DFT results

Si(100)-(2×1), with one H on each dimer atom, then modified (H replaced by F: 0.8 per nm²), recoil ejection of SiF from the surface, kick along the outward normal to the group SiF as a whole, which has 3 Si-Si bonds to the surface and whose Si lies 1.51 Å below the highest atom, 1.18 nm² cell at 0 K by r2SCAN molecular dynamics (remark: not checked against measurements) -> residual outward E_trans of escaped SiF (est., E_recoil = 8.685 eV) 0.29 eV, residual outward E_trans of escaped SiF (est., E_recoil = 9.275 eV) 1.12 eV